When NbW (Cmmm) is calculated with PBEsol+DMFT, the largest lasting moment of a d shell in the paramagnet is 0.050 μB, the largest instantaneous moment of a d shell is 1.711 μB and the mass enhancement of the quasiparticles is 1.047.
We ran r2SCAN on Zn$_\text{Al}$ in Zr$_{5}$AlC$_{2}$ (P$\bar{6}$m2) (1 of 4 replaced) and found that its density of states within about 0.4 eV of the Fermi level is 0.538 states/eV per atom.
When Zn$_\text{Al}$ (site 1 of 4) in Al$_{7}$PSb$_{6}$ (I$\bar{4}$m2) (1 of 14 replaced) is calculated with r2SCAN (remark: doubtful), the net spin moment of the cell is 0.333 μB and the largest spin moment on one atom is 0.045 μB.
We ran r2SCAN+D3(BJ) on a two-dimensional structure of TaPtSe$_{3}$Te (Cm) (3 monolayers) and found that its mean distance to the nearest neighbour is 2.543 Å, its height between the outermost atoms is 16.14 Å and its mean spacing of the layers is 6.317 Å.
When neutral V$_\text{S}$ (site 3 of 6) in NbW$_{3}$S$_{6}$Te$_{2}$ (Cm) (24-site supercell, all Δμ = 0 relative to the elemental phases) is calculated with MS0 (remark: doubtful: it includes the strain energy of another functional's geometry), the formation energy is 2.61 eV.
When Lu3Ru2Ni (P4/mmm) is calculated with PET-OMat-S (machine-learned potential), the elastic constant C44 is 38.64 GPa, the Poisson's ratio (Hill average) is 0.306, the longitudinal speed of sound in a polycrystal is 3.897 km/s, the transverse speed of sound in a polycrystal is 2.058 km/s and the elastic Debye temperature is 260.2 K.
We ran PBEsol on Cu$_\text{Ir}$ in TiIrCoAl (P4mm) (1 of 8 replaced) and found that its density of states within about 0.4 eV of the Fermi level is 0.683 states/eV per atom.
We ran r2SCAN+rVV10 on Mn substituting for Co in MoCoGa (F-43m) (1 in 8) (remark: doubtful: the moment doesn't fit the electron count, so bands are partly filled on this k-mesh) and found that its net spin moment of the cell is 0.887 μB and its largest spin moment on one atom is 1.119 μB.
When Y$_\text{Ba}$ (14-fold site) in Ba$_{5}$Ga$_{5}$Sn (P$\bar{6}$m2) (1 of 15 replaced) is calculated with r2SCAN, the substitution energy is 0.31 eV.
We ran WC+SOC on a Bi-on-Ir substitution in NiAs-type IrSn (No. 194) (16.7% Bi doping) and found that its density of states within about 0.4 eV of the Fermi level is 0.539 states/eV per atom.
We ran HSE06 on Ag2Au6Sn (Imm2) and found that its density of states within about 0.4 eV of the Fermi level is 0.244 states/eV per atom and its energy of mixing from Au8Sn and Ag8Sn in the I4/mmm structure is -31.15 meV/atom.
We ran HSE06 on the (11$\bar{2}$0) Pt$_{2}$AgCu$_{4}$ surface (R3m) (t$_{film}$ = 6.7 Å) and found that its work function is 4.39 eV.
We ran HSE06 on the (100) surface of SiGe (Fmmm) (13.7 Å film, hydrogen-capped) and found that its ionization energy is 4.72 eV.
Measurements on CuAlTe2 (I-42d) find a Debye temperature of 303 K (chalcopyrite). When CuAlTe2 (I-42d) is calculated with PBEsol, the elastic constant C44 is 34.29 GPa, the Poisson's ratio (Hill average) is 0.308, the longitudinal speed of sound in a polycrystal is 4.149 km/s, the transverse speed of sound in a polycrystal is 2.185 km/s and the elastic Debye temperature is 242.8 K.
We ran HSEsol on MgTl$_{2}$SiSe$_{4}$ (I$\bar{4}$2m) and found that its electron effective mass is 0.29 electron masses.
We ran PET-OMat-S (machine-learned potential) on the (110) VCr surface (Imma) (t$_{film}$ = 7.0 Å) and found that its surface energy is 3.11 J/m².
We ran PBEsol on the (110) Rh$_{3}$Pd surface (P4/mmm) (t$_{film}$ = 7.6 Å) and found that its surface energy is 2.60 J/m².
We ran r2SCAN on TiCuAl$_{2}$ (P4/mmm) (remark: doubtful: the average over energy may be far from the value at the Fermi level itself, and can even change the other way) and found that its density of states within about 0.4 eV of the Fermi level is 0.438 states/eV per atom.
We ran PBEsol on the (101) surface of VMo4Ir5 (P4/mmm) (10.8 Å film) and found that its work function is 4.52 eV.
When Ti$_{4}$Nb$_{3}$ (I4/mmm) is calculated with r2SCAN, the lattice constant a is 3.300 Å, the lattice constant c is 22.50 Å, the density is 6.375 g/cm³, the mean distance to the nearest neighbour is 2.803 Å and the shortest distance between two atoms is 2.780 Å.
We ran r2SCAN on La$_{3}$Pt$_{2}$Cu$_{4}$ (C2/m) and found that its volume is 21.2 Å³ per atom.
We ran HSE06 on a neutral Zn interstitial in ZnPo (F-43m) (32-atom cell) and found that its net spin moment of the cell is 0.000 μB and its largest spin moment on one atom is 0.000 μB.
We ran HSE06 on the (110) CuZnAs surface (F$\bar{4}$3m) (t$_{film}$ = 8.1 Å) (remark: doubtful: this k-mesh is coarse for a metal) and found that its work function is 4.62 eV.
When the (100) NaBGeO$_{4}$ surface (I$\bar{4}$) (t$_{film}$ = 9.6 Å) is calculated with HSEsol+SOC, the ionization energy is 7.47 eV.